DFT results

Calculations on the band of the bend of OH bonded to Si (mixed with the motion of the slab's own bonds; the higher in wavenumber of 2 such; one mode per cell) at the reacting site before the step O-H* + SiPh(OMe)3 → O-SiPh(OMe)2* + MeOH on SiO2 (amorphous, surface OH: 4.1 nm⁻²) (A_cell = 1.5 nm²) with DFT-PBEsol (remark: not checked against measurements; one small patch, and a learned potential made the glass; less sure, as it couples to atoms that were held) yield a surface-normal component of the infrared intensity per cell of 76 km/mol.